| Crystal | Case | Theory | Shortest bond from adsorbate N to surface Al [Å] | Largest change in C-N bond length on adsorption [Å] |
|---|---|---|---|---|
| EtNH2 adsorbed on bare NiAl(110) | coverage 1.08 per nm², intact | r2SCAN+rVV10 | 2.06 | 0.020 |